1. tetragonal Nb₂MoZn in No. 123, uniaxially strained by -1.5% along [110]: PBEsol+SOC density of states within about 0.2 eV of the Fermi energy 0.497 states/eV per atom
2. trigonal Y₃AuZn₂ in No. 164: r2SCAN meta-GGA density of states within about 0.2 eV of the Fermi energy 0.642 states/eV per atom, direction-averaged Drude plasma frequency 3.820 eV, basal-plane Drude plasma energy ħω_p 4.029 eV, unscreened plasma frequency along c 3.362 eV, orientationally averaged ρλ figure of merit 15.73 10⁻¹⁶ Ω m², basal-plane ρλ 14.26 10⁻¹⁶ Ω m²